DFT results

AM05 run on YSc3In2N6 (Amm2), -1.2% biaxial strain in the (001) plane (remark: doubtful) finished: hole mass (harmonic mean over directions) = 0.695 m_e
DFT-LDA run on C3H5NSe2 (P-1, No. 2) finished: hole mass (harmonic mean over directions) = 1.438 m_e
DFT (PBEsol) run on Li2Ta2SeTe3 (P3m1), at 2 GPa finished: hole mass (harmonic mean over directions) = 0.797 m_e
DFT (PBEsol) run on Sr2LuAsO6 (C2/m, No. 12) (remark: doubtful) finished: hole mass (harmonic mean over directions) = 2.166 m_e
r2SCAN+D3(BJ) run on AsCl5 (P63/mmc, No. 194), at the lattice parameters of SbCl5 (remark: doubtful) finished: hole mass (harmonic mean over directions) = 4.427 m_e
DFT (PBEsol) run on Ag2CuPO4 (P1, No. 1), -0.8% [001] uniaxial strain finished: hole mass (harmonic mean over directions) = 2.319 m_e, energy relative to the unstrained cell = 0.207 meV/atom, uniaxial stress, positive in tension = -0.517 GPa
DFT-LDA run on PN9 (R-3, No. 148) finished: hole mass (harmonic mean over directions) = 4.672 m_e
r2SCAN+D3(BJ) run on C2N2S3 (Pnma, No. 62), under 6 GPa finished: hole mass (harmonic mean over directions) = 1.760 m_e
DFT (PBEsol) run on RbBe4As3 (P4/mmm, No. 123), at the lattice parameters of CsBe4As3 finished: hole mass (harmonic mean over directions) = 0.250 m_e
hybrid DFT (HSE06) run on monoclinic WO3 (P21/c, No. 14) finished: hole mass (harmonic mean over directions) = 1.665 m_e
SOGGA run on Ga4Al3As7 (R3, No. 146), under 4 GPa finished: hole mass (harmonic mean over directions) = 0.178 m_e
MS-B86bl run on In3Al2B3P8 (P222, No. 16), biaxially strained by -1% in the (010) plane finished: hole mass (harmonic mean over directions) = 0.268 m_e, energy relative to the unstrained cell = 1.979 meV/atom, mean in-plane stress, positive in tension = -1.704 GPa
r2SCAN+rVV10 run on Ac2SeTeBr2 (P-3m1, No. 164) finished: hole mass (harmonic mean over directions) = 0.384 m_e
optB88-vdW run on MgCd2Hg2S5 (R3m, No. 160) finished: hole mass (harmonic mean over directions) = 0.227 m_e
DFT (PBEsol) run on SrAu2SnSe4 (I222, No. 23) finished: hole mass (harmonic mean over directions) = 0.474 m_e
MS2 run on Ga3Se2S (P3m1, No. 156) finished: hole mass (harmonic mean over directions) = 0.440 m_e
rVV10 run on Cu2ZrS3 (P21/m, No. 11) (remark: doubtful) finished: hole mass (harmonic mean over directions) = 1.145 m_e
DFT (PBEsol) run on LaMoN3 (P21/m, No. 11), biaxially strained by +2% in the (001) plane, cell otherwise fixed finished: hole mass (harmonic mean over directions) = 1.332 m_e, energy relative to the unstrained cell = 11.94 meV/atom, mean in-plane stress, positive in tension = 5.644 GPa
WC run on Mg2Hg3Te5 (I-4m2, No. 119) (remark: doubtful: the gap is so narrow that the bands may be inverted) finished: hole mass (harmonic mean over directions) = 0.072 m_e
DFT (PBEsol) run on CsAs4N3O6 (P6/mmm, No. 191), [1-100], [11-20] shear strain component = +1.8% (remark: doubtful) finished: hole mass (harmonic mean over directions) = 2.387 m_e
TASK run on InGa2AlSb4 (I-4, No. 82) finished: hole mass (harmonic mean over directions) = 0.126 m_e
SCAN+rVV10 run on AgAlHBr3 (P1) finished: hole mass (harmonic mean over directions) = 1.582 m_e
DFT (PBEsol) run on GaAlBAs3 (Cm, No. 8) finished: hole mass (harmonic mean over directions) = 0.172 m_e, shear modulus (Hill average) = 54.58 GPa, Young's modulus (Hill average) = 135.1 GPa, Poisson's ratio (Hill average) = 0.238, Vickers hardness (empirical estimate) = 8.242 GPa
DFT (PBEsol) run on InGaP2 (P3m1, No. 156), biaxially strained by -1.5% in the (0001) plane finished: hole mass (harmonic mean over directions) = 0.204 m_e, energy relative to the unstrained cell = 5.236 meV/atom, mean in-plane stress, positive in tension = -2.523 GPa